First-principles data

## GaSc3O [Pmmm, orthorhombic]
PBEsol results
longitudinal speed of sound in a polycrystal: 5.898 km/s
transverse speed of sound in a polycrystal: 3.075 km/s
elastic Debye temperature: 403.6 K